Simulation summary

We ran rev-vdW-DF2 on CoCuC8N12 (Cmmm) (remark: not the ground state; doubtful: the cell and its end members may not have kept one structure) and found that its ΔE_mix vs. P42/mnm CuC4N6 and P42/mnm CoC4N6 is 0.341 meV/atom.